Fe3Pt5 in Ibam
functional: r2SCAN
formation enthalpy: -0.30 eV atom⁻¹

Bi2S6SnZr in P21/m
functional: r2SCAN+rVV10
formation enthalpy: -0.84 eV atom⁻¹

Sr2ZnO2(SeO4) in Pca21
functional: r2SCAN
formation enthalpy: -2.02 eV atom⁻¹

O6SnZr2 in P-3m1
functional: r2SCAN+rVV10
formation enthalpy: -3.06 eV atom⁻¹